First-principles data

| crystal | system | theory | remark | O K-edge XAS peak cross-section (1st of 3 peaks) [Mb] | O K-edge absorption cross section at the 2nd of 3 peaks [Mb] | O K-edge absorption cross section at the 3rd of 3 peaks [Mb] |
|---|---|---|---|---|---|---|
| InGaZnO₄ quenched into the amorphous state at 270 K ps⁻¹ | O atom (neighbours Zn at 1.92 Å (which has 4 O), Zn at 1.95 Å (4 O), In at 2.16 Å (5 O), In at 2.60 Å (5 O)), defect-free, quenched sample 4, rearranged to a lower form, 1 eV broadening, energy scale calibrated to ZnO's measured peak | r2SCAN with half a core hole | not checked against measurements; a learned potential made the glass | 1.01 | 1.03 | 0.52 |